{"compound": "Al3V", "space_group": "I4/mmm", "system": "vanadium-on-aluminum-site plus aluminum monovacancy pair, TiAl3 prototype, Pearson symbol tI8", "method": "RPBE", "remark": "the same calculation in r2SCAN missed its lab check on diffusion in compounds; uses lower magnetic states in which it wasn't relaxed", "migration barrier in the basal plane [eV]": 1.07, "basal-plane diffusion activation energy Q, E_f + Em, stoichiometric composition at 300 °C [eV]": 3.61, "in-plane (basal) migration barrier Em (reference: lowest metastable intermediate on the path) [eV]": 0.62, "migration barrier along c [eV]": 1.24, "activation energy for diffusion along c (formation + migration), stoichiometric crystal at 300 °C [eV]": 3.78}
{"compound": "clean gold (111) surface", "system": "ordered monolayer of the carboxylic acid C13H26O2 (R-COOH → RCOO* + ½ H2, R = dodecyl), 3.92 molecules/nm², 2 per cell", "method": "rev-vdW-DF2", "remark": "without the herringbone reconstruction", "number of gauche defects in the tails [per cell]": 0, "average number of bonds formed with the substrate [per molecule]": 2, "average length of the bonds between the molecule's oxygen and surface gold [Å]": 2.24}
{"compound": "the Σ3 (441)/(225)[1-10] asymmetric tilt grain boundary in bcc Mo", "method": "RPBE", "remark": "not checked against measurements", "interfacial work of separation [J/m^2]": 4.12}
{"compound": "H-precovered Si(001)-(2×1), reaction site excepted, with one C atom in the subsurface directly under the site", "system": "reaction SiHCl3(g) → SiHCl2* + Cl* (dissociative adsorption) at the two atoms of one dimer (bare Si and bare Si), 2.36 nm² supercell", "method": "RPBE//r²SCAN+rVV10", "remark": "r2SCAN+rVV10 missed its lab check on barriers", "activation energy from the adsorbed state [eV]": 0.26, "ETS − E(separated reactants) [eV]": 0.46, "reverse barrier [eV]": 2.07, "overall energy barrier (largest rise from any state to a later one) [eV]": 0.46}
{"compound": "SiF2CH3 adspecies on the Si termination of TaSi2(10-12)", "method": "r²SCAN+rVV10//rev-vdW-DF2", "remark": "the same calculation in rev-vdW-DF2 missed its lab check", "formation energy with CH4(g), SiH4(g), HF(g) and H2(g) as reference species [eV]": -3.16}
{"compound": "aqueous [Ru(C3H2O4)(H2O)4]", "system": "octahedral, singlet, ligand bound by 2 carboxyl O; ligand, in any protonation state: malonate", "method": "B3LYP-D4/C-PCM with no outer waters", "r(Ru–O_carboxyl) [Å]": 2.070, "d_min(Ru–OH2) [Å]": 2.143, "d_max(Ru–OH2) [Å]": 2.175}
{"compound": "elementary step CH3C(CH3)NH2* + * → CH3C(CH2)NH2* + H* on Rh(111)", "method": "harmonic transition-state theory on rev-vdW-DF2", "remark": "this method missed its lab check on barriers", "log10 of the forward rate constant in s⁻¹ at 200 °C": 8.1, "log10 of the forward rate constant in s⁻¹ at 300 °C": 9.0, "log10 of the forward rate constant in s⁻¹ at 400 °C": 9.6, "common logarithm of the rate constant of the back reaction in s⁻¹ per site, at 300 °C and unit coverages": 6.2}
{"compound": "CH2* → CH* + H* over Ir(111) with a CH precoverage of 7.8 per nm²", "system": "supercell area of 1.03 nm²", "method": "optB88-vdW//rev-vdW-DF2", "remark": "the same calculation in rev-vdW-DF2 missed its lab check on clean surfaces' barriers; the clean surface's value is doubtful", "TS energy shift, covered minus clean surface, gas-referenced [eV]": 0.58}
{"compound": "calcium-doped HfO2, monoclinic P21/c polymorph, 3.12% cation-site substitution, 1.56% of O sites vacant as compensation", "system": "coherent with the (001) plane of the polar phase at -3% biaxial strain, in its own most stable orientation, one SQS supercell (Hf31CaO63)", "method": "r²SCAN+rVV10", "monoclinic angle [deg]": 97.7, "cell volume per cation [Å^3]": 33.03, "average in-plane stress (positive = tensile, negative = compressive) [GPa]": -14.7}
{"compound": "single gas-phase pair of neutral Pd and Hg atoms", "system": "ΔE = E_pair − ΣE_atom, lowest electronic state identified", "method": "scalar-relativistic PBE0", "remark": "not checked against measurements", "interatomic potential energy U(r) at r = 1.5 Å [eV]": 35.30, "interatomic potential energy U(r) at r = 1.6 Å [eV]": 22.64, "interatomic potential energy U(r) at r = 1.8 Å [eV]": 8.646, "interatomic potential energy U(r) at r = 2 Å [eV]": 2.674, "interatomic potential energy U(r) at r = 2.2 Å [eV]": 0.299, "interatomic potential energy U(r) at r = 2.4 Å [eV]": -0.514}
{"compound": "gaseous Ti(OMe)4(NH2Me)", "method": "PBE0-D3(BJ)", "molecular dipole moment [D]": 0.44, "HOMO energy level [eV]": -7.04, "calculated HOMO-LUMO energy gap [eV]": 6.49, "ZPE [kJ/mol]": 614.0, "molar entropy under standard conditions of pressure, 298 K [J/(mol K)]": 590, "harmonic frequency of the strongest IR band [1/cm]": 1150}
{"compound": "gaseous SiH(NMe2)2", "system": "name: bis(dimethylamido)hydridosilicon", "method": "ωB97M-V//ωB97X-D3(BJ)", "energy of the relaxed cation relative to the cation at the neutral geometry [eV]": -1.38, "ΔE for anion relaxation from the neutral equilibrium structure [eV]": -0.75}